Simulation summary

rev-vdW-DF2 gives adsorbed SiH<sub>3</sub>Cl on the Ni-terminated (100) surface of δ-Ni<sub>2</sub>Si (axis convention b < a < c) a nearest surface Ni distance from adsorbate Si of 2.20 Å, a nearest surface Ni distance from adsorbate H of 1.55 Å, a nearest surface Ni distance from adsorbate Cl of 2.40 Å, a length of the longest Si-H bond within the adsorbed species of 1.76 Å and a r(Si–Cl) within the adsorbate of 2.19 Å. rev-vdW-DF2 gives SiH<sub>4</sub> adsorbate on the clean (111) surface of nickel (coverage 1.20 per nm², reacted: split into SiH3 (on Ni) and H (on Ni), 1 Si-H bond opened) a minimum Si-Ni distance between adsorbate Si and surface Ni of 2.19 Å. rev-vdW-DF2 gives SiH(NMe2)3 adsorbed on bare NiSi(010), in the setting Pnma, whose b is the shortest axis (intact molecule, surface coverage 0.89 nm^-2) (remark: may include a relaxation of the slab itself; the thin slab distorts; the surface is metastable, as it has a lower form; at best metastable, as a reacted form is lower in r2SCAN+rVV10) a minimum Si-Ni distance between adsorbate Si and surface Ni of 2.31 Å. RPBE gives SiH<sub>3</sub>/NiAl(110), clean surface (intact molecule, surface coverage 1.08 nm^-2) a minimum Si-Ni distance between adsorbate Si and surface Ni of 2.32 Å.